First-principles data

Compound  Space group  Case  Method  Result
2H-tungsten disulphide  -  indium-on-tungsten substitution  HSE06  nearest-neighbour In–S distance, charge state 0 2.54 angstrom; Δr(In) from the lattice site, q = 0 0.05 angstrom; nearest-neighbour In–S distance, charge state -1 2.53 angstrom; Δr(In) from the lattice site, q = -1 0.05 angstrom; nearest-neighbour In–S distance, charge state -2 2.52 angstrom; Δr(In) from the lattice site, q = -2 0.05 angstrom
zinc-blende CdS  F-43m  In on Cd's site  r²SCAN  nearest-neighbour In–S distance, charge state +1 2.46 angstrom; Δr(In) from the lattice site, q = +1 0.01 angstrom